Calculated properties

Be2 Fe1(111) in No. 227 was studied in DFT-r2SCAN, where its molecular N2 adsorption energy (DFT, r2SCAN) equals -0.60 eV.
Al1 O4 V1 in No. 152 was studied in DFT-r2SCAN, where its bulk modulus K equals 13 GPa.
Ba4 Nb2 O17 Rb4 Ti1 W1 in No. 1 was studied in DFT-r2SCAN, where its shear modulus equals 23 GPa and its Young's modulus E equals 58 GPa.
Mo2 P1 in No. 58 was studied in RPBE, where its Ead of N using RPBE equals -1.72 eV.